Computed values

We ran revTPSS on stishovite (silicon dioxide) (remark: doubtful: it includes the strain energy of another functional's geometry) and found that its ΔE_f is -2.75 eV atom⁻¹. Experiment gives SiO2 (P42/mnm) a formation enthalpy of -874.4 kJ/mol (stishovite, 298 K).

When Ag3Cu3Sn2 [Pmm2] (-2% biaxial strain in the (001) plane) is calculated with GGA-PBEsol, the unit-cell edge length a is 4.400 Å, the lattice constant b is 5.685 Å, the c-axis lattice parameter is 5.114 Å, the ρ is 9.757 g/cm³, the mean NN distance is 2.717 Å and the shortest bond length from Ag to its first coordination sphere is 2.715 Å.

We ran GGA-PBE on BaCoCO2 [P4/mmm, No. 123] and found that its DOS within ~0.2 eV of E_F is 0.706 states/eV per atom, its electron spin polarization in an energy window around E_F is -45.99 % and its largest local spin magnetic moment μ_spin is 0.887 μB.

When LiAg3 [I4/mmm, No. 139] (+1% isotropic strain within the (001) plane) is calculated with GGA-PBEsol, the unit-cell edge length a is 4.033 Å, the c-axis lattice parameter is 7.942 Å, the ρ is 8.500 g/cm³, the mean NN distance is 2.830 Å, the shortest bond length from Ag to its first coordination sphere is 2.830 Å and the distance from Ag to its farthest first-shell neighbor is 2.851 Å.